Simulation summary

- Y2RuNiZn in Imm2, (001) biaxial strain, ε_∥ = +2%, ε_⊥ = 0: PBEsol DOS within ~0.2 eV of E_F 0.694 states/eV per atom, E_strained − E_unstrained 10.56 meV/atom, average in-plane stress (σ_xx + σ_yy)/2 (tensile > 0) 4.290 GPa
- Sc2RuZn2 in I4/mmm: optB88-vdW (remark: doubtful) DOS within ~0.2 eV of E_F 0.326 states/eV per atom
- Hf4CuN2S in P-6m2: r2SCAN volume 14.6 Å³ per atom
- L12 Pd3Sn, (110) in-plane biaxial strain of +1%: r2SCAN (remark: without LO-TO splitting) highest phonon wavenumber at q = 0 (without LO–TO splitting) 198 cm^-1
- Ca2Ru4Ge2AsP in Amm2: PET-MAD-S 1.6 (machine-learned potential) G_Hill 58.53 GPa, Young's modulus E in the Hill approximation 146.5 GPa, maximum zone-centre vibrational frequency of the computational cell 370.1 cm^-1, mixing enthalpy with respect to I4mm CaRu2GeAs and I4mm CaRu2GeP 0.714 meV/atom, Voigt-Reuss-Hill Poisson ratio ν_VRH 0.251, speed of sound (longitudinal, polycrystalline) 5.027 km s⁻¹
- BaPbLu4O8 in Amm2, (001) in-plane biaxial strain of +1.5%: CHGNet 0.3.0 (machine-learned potential) E_strained − E_unstrained 3.516 meV/atom, average in-plane stress (σ_xx + σ_yy)/2 (tensile > 0) 2.473 GPa
- Na2SrI4 in C2/m: SCAN m_h* (harmonic average over directions) 1.945 m0
- CaRuIrSi2 in I-4m2: PBEsol lowest optical-branch frequency at the BZ center (negative for an imaginary mode) 161.5 cm^-1, ρ_ph(300 K) in the ab plane 27.14 μΩ·cm, phonon-limited resistivity along the c axis at 300 K 18.41 μΩ·cm, λ_ep 0.324, electron MFP at 300 K 6.786 nm
- Ag8CuNi in Cmmm: r2SCAN calculated bandgap energy 0.00 eV
- NbCu2Ag in P4/mmm: PBEsol DOS within ~0.2 eV of E_F 0.609 states/eV per atom, mean Fermi velocity ⟨v_F⟩ 4.695 10⁵ m/s, G_Hill 48.35 GPa, Young's modulus E in the Hill approximation 131.4 GPa, elastic stiffness coefficient c11 237.2 GPa, elastic stiffness coefficient c12 105.4 GPa
- Zn6S2SeTe3 in P3m1: HSE06 calculated smallest direct gap 1.282 eV
- Cs3TeO3F3 in R3: SevenNet-l3i5 (machine-learned potential) elastic stiffness coefficient c44 15.71 GPa, Voigt-Reuss-Hill Poisson ratio ν_VRH 0.342, speed of sound (longitudinal, polycrystalline) 2.970 km s⁻¹, polycrystalline shear wave velocity 1.454 km s⁻¹, Debye characteristic temperature from elastic data 172.3 K